[DFT (PBEsol)] cesium niobate (CsNbO3) [P4mm, no. 99] (remark: without LO-TO splitting): highest optical phonon frequency at Γ = 857 1/cm
[DFT (r2SCAN)] CoIn [Pm-3m, no. 221]: magnetization M = 0.39 Bohr magnetons per atom
[DFT (r2SCAN)] HfZrTi2As2 [I4mm], at 5 GPa: ΔV/V0 = -3.131 %
[DFT (PBEsol)] K4Pt2S3Se [C2, no. 5]: electron effective mass = 0.61 m_e
[DFT (r2SCAN)] Ba2O9SrY4 [R3, no. 146]: mean atomic volume = 16.8 Å³ per atom
[DFT-LDA] Na2PRbS4 [I-42m, no. 121]: E_f = -1.04 eV per atom
[hybrid DFT (HSE06)] HgSiAsH [P3m1], on the lattice of HgSiPH: theoretical Eg^dir = 2.031 eV
[DFT-LDA] AgAuCl6 [P312, no. 149]: mean atomic volume = 21.4 Å³ per atom
[DFT (r2SCAN)] CuGaO6Si2 [R32, no. 155] (remark: without LO-TO splitting): highest optical phonon frequency at Γ = 868 1/cm
[DFT (r2SCAN)] molybdenum trioxide (MoO3) [Pbcm, no. 57]: highest phonon frequency at q = 0 for the cell used in the calculation = 1019 1/cm
[SevenNet-0 (machine-learned potential)] NiPY2 [Amm2, no. 38]: mean atomic volume = 20.4 Å³ per atom
[vdW-DF3-opt1] Au2Br6Sn [R-3, no. 148], pressure: 4 GPa: mean atomic volume = 24.7 Å³ per atom
[PET-OMat-S (machine-learned potential)] TaW2VP4 [P-6m2]: GH = 134.8 GPa, Hill Young's modulus EH = 331.0 GPa, C11 = 314.4 GPa, C12 = 107.4 GPa, C13 = 142.5 GPa, C33 = 447.2 GPa
[GLLB-SC] AgAlS2 [R-3m], -2.4% uniaxial strain along [1-100]: theoretical band gap = 2.85 eV; vs expt.: unstrained AgAlS2 (chalcopyrite, I-42d): band gap 3.13 eV
[DFT (PBEsol)] MgO6Sc2Si [R-3, no. 148]: static relative permittivity = 15.7
[PET-MAD-S 1.6 (machine-learned potential)] Al2As4In3N [R3m, no. 160]: E_f = -0.30 eV per atom